{"formula": "Rh4CaGe2", "sg": "#136", "xc": "r2SCAN", "shear modulus μ [GPa]": 61.0, "modulus of elasticity [GPa]": 163, "Poisson's ratio": 0.34, "density [g/cc]": 8.72, "bulk modulus −V(∂P/∂V) [GPa]": 165, "AU": 1.1}
{"formula": "KZnB3O6", "sg": "P-1", "xc": "r2SCAN", "shear modulus μ [GPa]": 25.7, "modulus of elasticity [GPa]": 65.1, "Poisson's ratio": 0.27, "density [g/cc]": 2.86, "bulk modulus −V(∂P/∂V) [GPa]": 32.5, "AU": 5.2}